Simulation summary

When the recoil ejection of H from the surface of Si(111), with one H on each top Si atom (kick 25° from the outward normal at a random open azimuth to the H atom, which has 1 H-Si bond to the surface and is outermost, 1.15 nm² cell at 0 K) is calculated with DFT-r2SCAN, the H–Si bond length to the surface before the recoil is 1.50 angstrom and the initial Bader charge of the H recoil atom is -0.61 e.